DFT results

Within r²SCAN, tetragonal Zr₃Ru₂Pt (space group P4/mmm) is found to have an average Bader charge of Zr of 1.59 e, an average Bader charge of Ru of -1.56 e and an average Bader charge of Pt of -1.66 e.